{"formula": "hexagonal Ti4HgPbC2", "sg": "P-6m2, No. 187", "xc": "r2SCAN+rVV10", "density of states within about 0.2 eV of the Fermi level [states/eV per atom]": 0.351}